Computed values

| crystal | space group | case | lab value | method | result |
|---|---|---|---|---|---|
| Mo4CrMn3 | P4/mmm | - | - | AM05 | mean density of states in a window of roughly ±0.2 eV centred on EF 1.297 states/eV per atom; DOS spin polarization near EF 46.80 %; highest spin moment of any atom 1.702 Bohr magnetons |
| orthorhombic BaTiO3 | - | +1.8% [001]/[010] shear strain | unstrained BaTiO3 (tetragonal, P4mm): smallest direct gap 3.13 eV (single crystal, 298 K, from k^2 extrapolation, optical absorption edge) | TASK | calculated Eg^dir 3.626 eV |